Crystal; Theory; Remark; 0 K bond dissociation energy [eV]
the gas-phase dissociation ZnEt2(NMe3) → ZnEt(NMe3) + C2H5; B2GP-PLYP-D3(BJ)//ωB97X-D3(BJ); not checked against measurements; 2.83